DFT results

ordered Si0.5Ge0.4Sn0.1 (space group R3m, #160) was studied in GFN1-xTB (tight binding) (remark: doubtful: so small a gap may close between the k-points), where its computed band gap equals 0.05 eV.